First-principles data

1. Sn2Si3 in Imm2: DFT-HSE06 (remark: doubtful) calculated bandgap energy 0.2 eV
2. BaAg2As2 in P4/mmm, #123: DFT-HSE06 calculated bandgap energy 0.0 eV